[HSE06] monoclinic hafnium oxide (No. 14), interstitial Ag, charge +2, spin 1/2, about Ci symmetry, nucleus: Hf with 7 O at 2.02 to 2.31 Å, 3.31 Å from the atom with the most spin, mean of 2 alike (remark: hardly checked against measurements for such a metal; the isotropic part lacks core polarization): ¹⁷⁷Hf isotropic hyperfine parameter a_iso = -3.88 MHz, ¹⁷⁷Hf anisotropic hyperfine parameter b (A∥ = a + 2b) = -0.13 MHz